DFT-r2SCAN run on TiVGeN in P-3m1 finished: unscreened plasma energy of free electrons = 4.04 eV, least unscreened plasma energy over polarisations = 3.01 eV, lowest plasmon = 16.69 eV, plasmonic quality −ε1/ε2 at 633 nm = 0.07, sunlight absorbed by an opaque piece = 40 %, daylight through a 10 nm film = 24 %